DFT results

dielectric-dependent r²SCAN hybrid on r²SCAN geometries gives O on Sb's site at the Sb core of the 90° Shockley partial in aluminum antimonide (AlSb) [F-43m] (Burgers vector 1/6⟨112⟩, line along ⟨110⟩, glide plane (111), core structure: glide set, with the double-period reconstruction, one defect per 17.5 Å of line) (remark: the same calculation in r2SCAN missed its lab check in Si; includes the potential of a charged line, which depends on the cell) a binding energy to the dislocation (positive if they attract, charge -1) of 2.48 eV. PBEsol on HSE06 geometries predicts that the (V(P)–H(i)) defect complex in zincblende gallium phosphide (charge +1, spin 1/2, about Cs symmetry, nucleus: Ga with 3 P at 2.34 to 2.37 Å, with the most spin) (remark: this charge is never the stable one; the isotropic part lacks core polarization) has an isotropic ⁶⁹Ga hyperfine coupling a of 875 MHz and an axial ⁶⁹Ga hyperfine coupling b (A∥ = a + 2b) of 55.3 MHz. B2GP-PLYP-D3(BJ)//ωB97X-D3(BJ) predicts that the gas-phase dissociative electron attachment e⁻ + ScCp2Br → ScCp2⁻ + Br (remark: not checked against measurements; a ground state's spin is unsure) has a thermochemical threshold energy at 0 K of 4.62 eV. RPBE//r²SCAN+rVV10 predicts that the etch step (*Ge)(*GeH)2Ge• + PF5(g) → (*Ge)(*GeH)2GeF + PF4(g) (the dangling bond taking F from PF5) on Ge(110), with one H on each top Ge atom (1.36 nm² cell) (remark: r2SCAN+rVV10 missed its lab check on barriers; semilocal DFT tends to lower or remove radicals' barriers) has a transition-state energy (relative to the separated reactants) of 1.00 eV and a reverse barrier (from the adsorbed products) of 0.46 eV. HSE06 ΔSCF on r²SCAN+rVV10 geometries predicts that a Cl atom (bonded to Hf of the surface) of reacted SiMe2Cl2 (split into C2H6ClSi (on O) and Cl (on Hf)) on a-HfO2 (6.7 OH/nm²) (at a coverage of 0.84/nm²) (remark: not checked against measurements; one small patch, and a learned potential made the glass; other products may be lower) has a core-level Cl 2p3/2 binding-energy shift (relative to Cl bonded to Si in gaseous SiMe2Cl2) of -2.96 eV. HSE06 ΔSCF on r²SCAN+rVV10 geometries predicts that an F atom (in C5HF6O2; bonded to C; one of 5 alike) of reacted hexafluoroacetylacetone (enol) (split into C5HF6O2 (on Y) and H (on O)) on bare bixbyite Y2O3(111) (coverage 0.52 per nm²) (remark: its lab check passed, but had no case like this; other products may be lower) has a core-level F 1s binding energy (from the vacuum level of the adsorbate-free surface, calibrated to one measured line) of 694.23 eV. r²SCAN + T-matrix and Boltzmann transport gives the point defect P(i) in zincblende boron arsenide (q = +1, without phonon-carrier scattering) (remark: this method missed its lab check on dopants that give free carriers) a threshold defect concentration (lowering the lattice thermal conductivity at 300 K by 10%) of 3.6e+17 cm⁻³ and a threshold defect concentration (lowering the lattice thermal conductivity at 300 K by 50%) of 3.7e+18 cm⁻³. r²SCAN with semicore states gives a Zn atom (bonded to 5 O at 1.95 to 2.22 Å) in amorphous In-Ga-Zn oxide (In:Ga:Zn = 3:1:1) (defect-free, quenched sample 7) (remark: such values missed their lab check; a learned potential made the glass; the sign means little, as η is near 1) a quadrupole coupling C_Q of ⁶⁷Zn of 17.6 MHz. HSE06 hybrid DFT predicts that the (P(Si)–P(Si)) defect complex in disilicon dinitride oxide (Si2N2O) [Cmc2_1] (lowest formation energy configuration for each q) (remark: not checked against measurements) has a lowest principal value of the elastic dipole (positive if it expands the crystal) (charge -2, Fermi level at the valence band top) of 4.9 eV, a middle principal value of the elastic dipole (positive if it expands the crystal) (charge -2, Fermi level at the valence band top) of 11.3 eV and a highest principal value of the elastic dipole (positive if it expands the crystal) (charge -2, Fermi level at the valence band top) of 12.7 eV. transition-state theory on HSE06//r²SCAN+rVV10 with r²SCAN+rVV10's prefactor predicts that an isolated Ag adatom on clean anatase TiO2(101) (remark: the same calculation in r2SCAN+rVV10 missed its lab check on barriers; the program warned about an electronic state) has a rate per path of hopping in the easiest direction (25 °C) of 3.9e+07 s⁻¹, a rate per path of hopping in the easiest direction (100 °C) of 4.7e+08 s⁻¹, a rate per path of hopping in the easiest direction (250 °C) of 7.9e+09 s⁻¹ and a rate per path of hopping in the easiest direction (400 °C) of 3.8e+10 s⁻¹. r²SCAN+rVV10 predicts that a polar orthorhombic Hf0.5Zr0.5O2(111) thin film (space group Pca2_1) with platinum (111) top and bottom electrodes shorted together (6 cation planes thick, ordered alloy, fcc Pt strained to fit the film, abrupt single-domain model, polarization counted from cubic fluorite, with Nb in place of all the outermost cations and 1/2 O added for each outermost cation at its top interface, polarized away from the top interface) (remark: not checked against measurements; an electrode reconstructed) has an out-of-plane zero-field polarization of the structure in the film's middle (counted from cubic fluorite) of 34.9 μC/cm², an electric displacement field in the film's middle of 36.5 μC/cm² and an out-of-plane strain in the film's middle (relative to the bulk at the same in-plane lattice) of 0.0 %. r²SCAN on rescaled PBEsol geometries gives a free-standing 1.34 nm diameter [0001] nanowire of cobalt (Co) [P6_3/mmc] (periodic cell containing 54 atoms) (remark: a lower magnetic state may have been missed) a density of states at the Fermi level of 0.600 states/(eV atom). DFT (PBEsol) gives diffusion of the pair of substitutional Ti and a vacancy on Al sites along the Σ5 (210)[001] symmetric tilt grain boundary in L12 Al3Sc (remark: not checked against measurements; not relaxed in its magnetic state) a migration barrier (along [001]) of 0.80 eV, a migration barrier (along [1-20]) of 1.19 eV, a migration barrier in the easiest direction minus the bulk's of -0.30 eV and a migration barrier in the easiest direction minus the bulk's, plus the segregation energy of -1.55 eV. B3LYP-D4/C-PCM gives the second intermediate in the aqueous cleavage of the Si-N bond of Si(OSiH3)3-NHSiH3 (a cluster model of silicon oxynitride) by F⁻ with NH4⁺ (3 further explicit waters, etchant at 1 mol/L, its parts already together, associative path; at this point: adduct) a Si-N distance (bond to the leaving group) of 1.942 Å, a Si-F distance (new bond) of 1.732 Å and an angle between the new bond and the bond to the leaving group of 179 degrees. DFT-LDA predicts that beryllium- and zirconium-codoped wurtzite GaN, with 4.17% and 4.17% of cation sites occupied, respectively (zero pressure, one Ga44Be2Zr2N48 SQS) (remark: not checked against measurements) has a lattice constant a of 3.156 Å and a lattice constant c of 5.129 Å. ωB97M-V with measured sublimation enthalpies predicts that the reaction Mo(PhEt)2(g) → Mo(s) + 2 PhEt(g) (PhEt: ethylbenzene) (remark: this method missed its lab check) has a reaction enthalpy at 298 K of -2.01 eV. PBEsol on r²SCAN geometries predicts that Pd_Ru in a-Ru70Ta30 (averaged over the different sites) (remark: not checked against measurements; a learned potential made the glass) has a substitution energy (against bulk Pd and bulk Ru) of 0.07 eV. DFT (PBEsol) gives the band of the Ga-O stretch of OH bonded to Ga (the higher in wavenumber of 2 such; one mode per cell) at the reacting site before the step O-H* + MoO2Cl2 → O-MoO2Cl* + HCl on amorphous InGaZnO4 with a surface OH density of 6.9 nm⁻² (lateral cell size 1.2 nm²) (remark: such values missed their lab check in r2SCAN+rVV10; one small patch, and a learned potential made the glass) a harmonic wavenumber of 669 cm-1. HSE06 on r²SCAN geometries predicts that Cd on Ga's site at the threading edge (a-type) dislocation in gallium nitride (GaN) [P6_3mc] (Burgers vector 1/3⟨11-20⟩, line along [0001], glide plane (1-100), core structure: 5/7 ring, one defect per 10.4 Å of line) (remark: not checked against measurements) has a most stable charge state (at the core, Fermi level 51% of the way up the gap) of 0.00 e, a most stable charge state (in the bulk, Fermi level 51% of the way up the gap) of -1 e, a transition level above the bulk valence band (0/-1, at the core) of 1.81 eV and a transition level above the bulk valence band (0/-1, in the bulk) of 0.40 eV. ωB97X-D3(BJ) gives the product complex of the gas-phase ligand exchange MoH2Cp2 + SiCl4 → MoHCp2Cl + SiHCl3 (total electron spin 0) a Si-H distance (bond that the reaction forms) of 1.46 Å and a Si-H Mayer bond order (bond that the reaction forms) of 0.94. HSE06 hybrid DFT gives the point defect Ru(Zr) in monoclinic zirconium dioxide (charge +1, spin 3/2, about C1 symmetry, nucleus: O with 1 Ru at 1.87 Å and 2 Zr at 2.15 to 2.23 Å, 1.87 Å from the atom with the most spin) an isotropic ¹⁷O hyperfine coupling a of -6.17 MHz, an axial ¹⁷O hyperfine coupling b (A∥ = a + 2b) of 6.60 MHz, a quadrupole coupling eQVzz/h of ¹⁷O of -4.67 MHz, a field-gradient asymmetry η of 0.23, a net spin on the atom (in its Voronoi cell) of 0.206 electrons and a net s spin on the atom (in its PAW sphere) of 0.003 electrons. r²SCAN on HSE06 geometries predicts that the (O(C)–Sn(C)) defect complex in cubic diamond (carbon) (charge -1, spin 1/2, about C1 symmetry, nucleus: O with 1 C at 1.30 Å and 1 Sn at 1.84 Å, part of the defect, 1.87 Å from the atom with the most spin) (remark: in a test radical the isotropic part was over 25% off the all-electron value) has an isotropic ¹⁷O hyperfine coupling a of -200 MHz and an axial ¹⁷O hyperfine coupling b (A∥ = a + 2b) of -10.1 MHz. r²SCAN on r²SCAN+rVV10 geometries predicts that 2H-MoTe2:I (P63/mmc, [I] = 2.6×10²⁰ cm⁻³, 1% of Te sites) (bulk layered compound, periodic impurities in the neutral charge state, lattice vectors from r2SCAN+rVV10 before doping, SOC off) (remark: not checked against measurements) has a number of free electrons per dopant of 1. ωB97X-D3(BJ) gives the protolysis reaction YCl3(g) + HN(CH3)2(g) → Y(N(CH3)2)Cl2(g) + HCl(g) a Y-Cl distance (reacting bond in the first reactant) of 2.43 Å, a Y-Cl Mayer bond order (reacting bond in the first reactant) of 1.02, a Hirshfeld charge on the Y in the first reactant of 0.87 e, a H-N distance (reacting bond in the second reactant) of 1.01 Å and a H-N Mayer bond order (reacting bond in the second reactant) of 0.98.